[r2SCAN] Zn2TiO4 in I212121: ρ_calc = 5.34 g/cc, E_coh = 5.05 eV atom⁻¹; vs measured: Zn2TiO4 (spinel, Fd-3m): density = 5.12 g/cm³
[r2SCAN+U+rVV10] Cr3InO6 in #146: ρ_calc = 5.89 g/cc